## Cs3WF8 in I-42m
r²SCAN+U results
energy above hull: 0.0 meV/atom
density: 5.28 g/cm³

## half-Heusler CoMnSb
r²SCAN results
states at the Fermi level per eV per atom of its element (Mn 3d): 0.41
states at the Fermi level per eV per atom of its element (Co 3d): 1.23
states at the Fermi level per eV per atom of its element (Sb 5s): 0.026
states at the Fermi level per eV per atom of its element (Sb 5p): 0.20

## Cu$_{12}$Y in I4/mmm
r²SCAN results
bulk modulus: 139 GPa

## MnO$_{6}$TaV in P$\bar{3}$1c
r²SCAN+U results
mean spins with what they induce (Mn): 5 μB

## GePt$_{2}$Zr in Cmcm
r²SCAN results
interband ε2 (3 eV): 17
interband ε2 (5 eV): 9.8

## natisite-type GeLi$_{2}$O$_{5}$Ti
r²SCAN results
field gradient Vzz (Li): 0.26 ×10²¹ V/m²
field gradient's asymmetry (Li): 0.13
quadrupole coupling size (Li): 0.252 MHz
highest NQR line (Li): 0.126 MHz
field gradient Vzz (Ti): 1.54 ×10²¹ V/m²
field gradient's asymmetry (Ti): 0.00

## Al$_{4}$PdPtSr$_{2}$ in Amm2
r²SCAN results
mean Bader charge (Sr): 1.35 e
mean Bader charge (Pd): -3.08 e
mean Bader charge (Pt): -3.85 e
mean Bader charge (Al): 1.06 e

## ErNi4As2 in P42/mnm
r²SCAN results
nearest neighbours (Ni–As): 2.37 Å
nearest neighbours (Er–As): 2.86 Å

## CaNa$_{2}$Te$_{4}$U in P2/m
r²SCAN+rVV10 results
electrons per atom (filled shells, U 6d): 2.4
electrons per atom (filled shells, U 5f): 2.9
band centre from the Fermi level (filled shells, U 5f): -1.13 eV
electrons per atom (filled shells, Te 5s): 1.7
band centre from the Fermi level (filled shells, Te 5s): -10.72 eV
electrons per atom (filled shells, Te 5p): 4.8

## C$_{4}$H$_{4}$N$_{6}$O$_{7}$ in P$\bar{1}$
r²SCAN+rVV10 results
electron density of states mass: 9.8 m_e
effective density of conduction states at 300 K: 7.7e+20 per cm³
distance to the next conduction band: 0.00 eV
hole density of states mass: 20 m_e
effective density of valence states at 300 K: 2.3e+21 per cm³
distance to the next valence band: 0.01 eV

## NaBiCrMoO8 in I-4
r²SCAN results
nearest neighbours (Cr–O): 1.65 Å
nearest neighbours (Mo–O): 1.77 Å
nearest neighbours (Bi–O): 2.41 Å
nearest neighbours (Na–O): 2.48 Å

## O$_{6}$PaPuRb$_{2}$ in P4/mmm
HSE06 results
calculated band gap: 2.66 eV

## Cu$_{2}$MgNi in P4/mmm
r²SCAN results
reflectance (450 nm): 60 %
reflectance (550 nm): 63 %
reflectance (633 nm): 61 %
reflectance (650 nm): 62 %

## CoMnS$_{2}$ in P$\bar{4}$m2
r²SCAN+rVV10 results
volume: 18.9 Å³ per atom

## CdCl$_{6}$CsV in C2
r²SCAN+U+rVV10 results
nearest neighbours (V–Cl): 2.39 Å
nearest neighbours (Cd–Cl): 2.61 Å
nearest neighbours (Cs–Cl): 3.41 Å

## Ti2VGa2 in P4/mbm
r²SCAN results
quadrupole coupling size (V): 2.05 MHz
highest NQR line (V): 0.438 MHz
field gradient Vzz (Ga): -3.20 ×10²¹ V/m²
field gradient's asymmetry (Ga): 0.45
quadrupole coupling size (Ga): 13.2 MHz
highest NQR line (Ga): 6.83 MHz

## CaGeN in P4/nmm
HSE06 results
calculated band gap: 0.00 eV

## MnO$_{9}$P$_{3}$Rb in R3
r²SCAN+U shifted to the HSE06 gap results
refractive index at long wavelengths: 1.51
electronic permittivity: 2.29
refractive index at 589 nm: 1.53
birefringence at long wavelengths: 0.016
birefringence at 589 nm: 0.017
Abbe number: 72

## InF$_{3}$ (indium fluoride) in Pnma
r²SCAN results
mean Bader charge (In): 2.25 e
mean Bader charge (F): -0.75 e

## Sm4Co3Ga16 in P4/mmm
r²SCAN results
mean Bader charge (Sm): 1.34 e
mean Bader charge (Co): -0.52 e
mean Bader charge (Ga): -0.24 e

## Y2ScRh3 in P4/mmm
r²SCAN results
nearest neighbours (Sc–Rh): 2.81 Å
nearest neighbours (Y–Rh): 2.93 Å

## Ca$_{4}$I$_{5}$P in C2/m
r²SCAN+rVV10 results
nearest neighbours (Ca–P): 2.84 Å
nearest neighbours (Ca–I): 3.09 Å

## Pt$_{3}$Rh$_{2}$V$_{4}$ in C2/m
r²SCAN results
plasma frequency: 2.46 eV
rms Fermi velocity: 2.11 ×10⁵ m/s
resistivity times mean free path: 18.4 ×10⁻¹⁶ Ω m²
lowest plasma frequency: 1.83 eV
highest plasma frequency: 3.03 eV
resistivity times mean free path along best axis: 12.5 ×10⁻¹⁶ Ω m²

## F$_{6}$GaPdTl in P312
r²SCAN results
electron mass (in the ab plane): 26 m_e